DFT results

We ran PET-OMat-S (machine-learned potential) on zirconium titanium iron arsenide (ZrTi₃Fe₂As₃) [Amm2, no. 38] and found that its shear modulus (VRH average) is 75.01 GPa, its Young's modulus E in the Hill approximation is 190.3 GPa, its ω_max(Γ) of the simulation cell is 339.8 cm^-1, its enthalpy of mixing ΔH_mix from the Amm2 end members Ti₄Fe₂As₃ and Zr₄Fe₂As₃ is -4.332 meV per atom, its Poisson's ratio (Voigt–Reuss–Hill average) is 0.268 and its longitudinal acoustic velocity (polycrystalline average) is 5.862 km/s. We ran MACE-MPA-0 (machine-learned potential) on Nb2S3 [C2/m] and found that its shear modulus (VRH average) is 44.63 GPa, its Young's modulus E in the Hill approximation is 107.8 GPa, its ω_max(Γ) of the simulation cell is 342.3 cm^-1, its Poisson's ratio (Voigt–Reuss–Hill average) is 0.207, its longitudinal acoustic velocity (polycrystalline average) is 4.833 km/s and its vt (polycrystal) is 2.937 km/s.